First-principles data

Au3SiF7 [Cm, No. 8]
functional: DFT-PBEsol
mean distance from the Au site to its first shell of neighbours: 2.617 Å